Simulation summary

r2SCAN on HSE06 geometries predicts that carbon replacing oxygen adjacent to germanium replacing zirconium in baddeleyite (zirconium(IV) oxide) (charge -1, spin 1/2, on the O site with 4 Zr at a mean 2.21 Å, about C1 symmetry, nucleus: Zr with 6 O at 2.05 to 2.30 Å and 1 C at 2.37 Å, 2.37 Å from the atom with the most spin) (remark: this charge is never the stable one; the isotropic part is numerically unsure by about 3 MHz; the isotropic part lacks core polarization; in a test radical the isotropic part was over 25% off the all-electron value) has an a_iso(⁹¹Zr) of -59.9 MHz.